First-principles data

Formula	Symmetry	Case	Method	Energy relative to the unstrained cell [meV/atom]	Mean in-plane stress, positive in tension [GPa]
monoclinic KHAs2O6	P2_1/c	under biaxial strain of +2.4% in the (100) plane	PET-OMat-S (machine-learned potential)	2.869	1.233